HSE06 predicts that an As dangling bond (backed by two Ga) with Se in place of the As near the interface of Al2O3 on As-terminated GaAs(001) (0.7 Å into the GaAs from interface 1, the upper As-terminated (001) face of GaAs against Al2O3) (remark: one site in one model; shallow levels aren't counted) has a lowest-energy charge state over the entire GaAs bandgap of 0.00 e.

HISS predicts that the oxygen vacancy near the interface between HfO₂ and Ga-terminated GaAs(001) (4.4 Å into the amorphous HfO2 from interface 2, the lower cation-terminated (001) face of GaAs against HfO2, at a site bonded to 3 Hf) (remark: one site in one model; shallow levels aren't counted; a lower structure may be missing) has a lowest-energy charge state over the entire GaAs bandgap of 2 e.